First-principles data

A complex of a substitutional silicon impurity at the aluminum site and hydrogen in an interstitial position in AlAs (charge 0, C3v symmetry, local vibrational mode: the 2nd highest of 2, a bend or wag of H across its bond to Si, 2-fold degenerate) was studied in PBEsol at r2SCAN's lattice, where its harmonic frequency calculated in the 64-atom host supercell with one k-point equals 827 cm⁻¹.